Li2BaSrBi2 (C2/m) by r²SCAN → arithmetic mean of the Voigt and Reuss shear moduli 24.37 GPa, Hill-averaged Young's modulus 57.62 GPa, Hill-averaged Poisson ratio 0.182, polycrystalline longitudinal elastic wave velocity v_l 3.297 km/s, isotropic aggregate V_S 2.055 km/s, Θ_D (elastic) 213.4 K
inverse Heusler Fe2CoGe by PET-OMat-S (machine-learned potential) → arithmetic mean of the Voigt and Reuss shear moduli 84.34 GPa, Hill-averaged Young's modulus 221.8 GPa, elastic stiffness c11 264.3 GPa, elastic stiffness c12 167.0 GPa, elastic stiffness c44 121.9 GPa, Hill-averaged Poisson ratio 0.315
MgPb4S2Se3 (R3m) by GGA-PBEsol → arithmetic mean of the Voigt and Reuss shear moduli 29.18 GPa, Hill-averaged Young's modulus 75.01 GPa, elastic stiffness c11 90.61 GPa, elastic stiffness c12 37.62 GPa, elastic stiffness c13 45.08 GPa, elastic stiffness c33 86.85 GPa
Pt4NiAl4Co (Amm2) by PET-OMat-S (machine-learned potential) → arithmetic mean of the Voigt and Reuss shear moduli 46.70 GPa, Hill-averaged Young's modulus 129.0 GPa, ω_max(Γ) of the simulation cell 344.7 cm-1, Hill-averaged Poisson ratio 0.381, polycrystalline longitudinal elastic wave velocity v_l 4.492 km/s, isotropic aggregate V_S 1.971 km/s
ReO3-type WO3 by PET-OMAD-S (machine-learned potential) → arithmetic mean of the Voigt and Reuss shear moduli 125.0 GPa, Hill-averaged Young's modulus 318.3 GPa, elastic stiffness c11 614.2 GPa, elastic stiffness c12 43.82 GPa, elastic stiffness c44 66.56 GPa, Hill-averaged Poisson ratio 0.273
NaHClBr (Cm) by PET-OMAD-S (machine-learned potential) → arithmetic mean of the Voigt and Reuss shear moduli 2.29 GPa, Hill-averaged Young's modulus 6.48 GPa, Hill-averaged Poisson ratio 0.415, polycrystalline longitudinal elastic wave velocity v_l 2.644 km/s, isotropic aggregate V_S 1.009 km/s, Θ_D (elastic) 115.5 K
Ba8Zn4N4SbAs2P (Cm) by PET-OMat-S (machine-learned potential) → arithmetic mean of the Voigt and Reuss shear moduli 22.81 GPa, Hill-averaged Young's modulus 57.66 GPa, ω_max(Γ) of the simulation cell 530.7 cm-1, E_mix (ref. Ba4Zn2N2AsP and Ba4Zn2N2SbAs, both Pm) -0.416 meV atom⁻¹, Hill-averaged Poisson ratio 0.264, polycrystalline longitudinal elastic wave velocity v_l 3.696 km/s
Cu4Zn2Si2TeSe7 (P1) by PET-OMAD-S (machine-learned potential) → arithmetic mean of the Voigt and Reuss shear moduli 28.28 GPa, Hill-averaged Young's modulus 74.47 GPa, ω_max(Γ) of the simulation cell 408.4 cm-1, E_mix (ref. Cu2ZnSiTe4 and Cu2ZnSiSe4, both P1) 6.945 meV atom⁻¹, Hill-averaged Poisson ratio 0.317, polycrystalline longitudinal elastic wave velocity v_l 4.400 km/s
Rb2K2OBr2 (I4/mmm) by MACE-MPA-0 (machine-learned potential) → arithmetic mean of the Voigt and Reuss shear moduli 7.56 GPa, Hill-averaged Young's modulus 19.34 GPa, elastic stiffness c11 25.76 GPa, elastic stiffness c12 7.51 GPa, elastic stiffness c13 8.43 GPa, elastic stiffness c33 31.95 GPa
SrLaIr2Ga2 (P-3m1) by SevenNet-0 (machine-learned potential) → arithmetic mean of the Voigt and Reuss shear moduli 8.70 GPa, Hill-averaged Young's modulus 25.13 GPa, elastic stiffness c11 119.4 GPa, elastic stiffness c12 107.0 GPa, elastic stiffness c13 61.32 GPa, elastic stiffness c33 68.26 GPa
Nb4C2SiGe (P-6m2) by PET-OMAD-S (machine-learned potential) → arithmetic mean of the Voigt and Reuss shear moduli 101.7 GPa, Hill-averaged Young's modulus 258.7 GPa, elastic stiffness c11 284.6 GPa, elastic stiffness c12 123.1 GPa, elastic stiffness c13 151.0 GPa, elastic stiffness c33 287.1 GPa
LuSc3HfN4 (Cm) by PET-OMat-S (machine-learned potential) → arithmetic mean of the Voigt and Reuss shear moduli 112.8 GPa, Hill-averaged Young's modulus 271.5 GPa, ω_max(Γ) of the simulation cell 541.4 cm-1, E_mix (ref. Sc4HfN4 and Lu4HfN4, both I4/m) 9.822 meV atom⁻¹, Hill-averaged Poisson ratio 0.203, polycrystalline longitudinal elastic wave velocity v_l 6.350 km/s
K3Na3As2PH3 (R3) by PET-MAD-S 1.6 (machine-learned potential) → arithmetic mean of the Voigt and Reuss shear moduli 8.74 GPa, Hill-averaged Young's modulus 22.68 GPa, ω_max(Γ) of the simulation cell 2204 cm-1, E_mix (ref. KNaPH and KNaAsH, both P3m1) 0.464 meV atom⁻¹, Hill-averaged Poisson ratio 0.297, polycrystalline longitudinal elastic wave velocity v_l 3.741 km/s
ordered Ba0.25Ca0.75O (Pm-3m) by rigid-ion Morse (force field) → arithmetic mean of the Voigt and Reuss shear moduli 48.29 GPa, Hill-averaged Young's modulus 122.5 GPa, Hill-averaged Poisson ratio 0.269, polycrystalline longitudinal elastic wave velocity v_l 5.962 km/s, isotropic aggregate V_S 3.354 km/s, Θ_D (elastic) 445.1 K
ordered Mg0.75Zn0.25Se (I-42m) by PET-OMat-S (machine-learned potential) → arithmetic mean of the Voigt and Reuss shear moduli 18.44 GPa, Hill-averaged Young's modulus 48.91 GPa, elastic stiffness c11 62.37 GPa, elastic stiffness c12 39.43 GPa, elastic stiffness c13 39.37 GPa, elastic stiffness c33 62.16 GPa
Cd6S5Se (Cm) by PET-OMat-S (machine-learned potential) → arithmetic mean of the Voigt and Reuss shear moduli 16.93 GPa, Hill-averaged Young's modulus 45.76 GPa, Hill-averaged Poisson ratio 0.352, polycrystalline longitudinal elastic wave velocity v_l 3.957 km/s, isotropic aggregate V_S 1.893 km/s, Θ_D (elastic) 211.9 K
NaScP2S6 (Fdd2) by PET-OMat-S (machine-learned potential) → arithmetic mean of the Voigt and Reuss shear moduli 8.96 GPa, Hill-averaged Young's modulus 22.44 GPa, Hill-averaged Poisson ratio 0.252
Rh2Pd7 (P-31m) by PET-MAD-S 1.6 (machine-learned potential) → arithmetic mean of the Voigt and Reuss shear moduli 58.18 GPa, Hill-averaged Young's modulus 159.4 GPa, elastic stiffness c11 300.6 GPa, elastic stiffness c12 166.2 GPa, elastic stiffness c13 144.5 GPa, elastic stiffness c33 331.8 GPa
Ti5Co7 (P-3m1) by MACE-MPA-0 (machine-learned potential) → arithmetic mean of the Voigt and Reuss shear moduli 49.78 GPa, Hill-averaged Young's modulus 136.1 GPa, elastic stiffness c11 270.6 GPa, elastic stiffness c12 129.8 GPa, elastic stiffness c13 125.4 GPa, elastic stiffness c33 235.8 GPa
Y2NiSi2 (C2/m) by PET-OMat-S (machine-learned potential) → arithmetic mean of the Voigt and Reuss shear moduli 59.70 GPa, Hill-averaged Young's modulus 148.5 GPa, Hill-averaged Poisson ratio 0.244, polycrystalline longitudinal elastic wave velocity v_l 5.864 km/s, isotropic aggregate V_S 3.414 km/s, Θ_D (elastic) 422.8 K
Co4PdNi (Amm2) by PET-OMat-S (machine-learned potential) → arithmetic mean of the Voigt and Reuss shear moduli 80.24 GPa, Hill-averaged Young's modulus 208.8 GPa, Hill-averaged Poisson ratio 0.301, polycrystalline longitudinal elastic wave velocity v_l 5.442 km/s, isotropic aggregate V_S 2.905 km/s, Θ_D (elastic) 426.0 K
BaSr2Sc2O6 (I4/mmm) by rigid-ion Morse (force field) → arithmetic mean of the Voigt and Reuss shear moduli 30.21 GPa, Hill-averaged Young's modulus 82.33 GPa, elastic stiffness c11 148.8 GPa, elastic stiffness c12 137.3 GPa, elastic stiffness c13 48.62 GPa, elastic stiffness c33 150.9 GPa
Pd4Au3Al (I4/mmm) by PET-OMat-S (machine-learned potential) → arithmetic mean of the Voigt and Reuss shear moduli 37.15 GPa, Hill-averaged Young's modulus 103.0 GPa, elastic stiffness c11 189.4 GPa, elastic stiffness c12 110.5 GPa, elastic stiffness c13 145.1 GPa, elastic stiffness c33 178.9 GPa
Ta5Mo2 (C2/m) by PET-OMat-S (machine-learned potential) → arithmetic mean of the Voigt and Reuss shear moduli 57.27 GPa, Hill-averaged Young's modulus 157.1 GPa, Hill-averaged Poisson ratio 0.372, polycrystalline longitudinal elastic wave velocity v_l 4.341 km/s, isotropic aggregate V_S 1.961 km/s, Θ_D (elastic) 253.7 K